formula; system; method; remark; result
S on a Si site at the Si-terminated NiSi2(111)/N-terminated TiN(111) coincidence interface; Si replaced by a solute atom 3.1 Å from the interface, coverage one solute per 0.88 nm², 7 and 12 surface cells matched, relative rotation 10.9°, TiN strained -2.8% and -2.8%; r²SCAN; "not checked against measurements; an idealized interface, with no sites tried inside the TiN"; bulk-to-segregation-site energy difference for the solute, substitutional in bulk NiSi2 as reference (negative = exothermic segregation) -1.04 eV
Ti substituting for Si at the Σ11 (113)[1-10] symmetric tilt grain boundary in fluorite NiSi2; one solute atom per 0.72 nm²; r²SCAN; not checked against measurements; segregation energy at the most stable site, relative to a substitutional site in bulk NiSi2 (negative = favorable segregation) -1.32 eV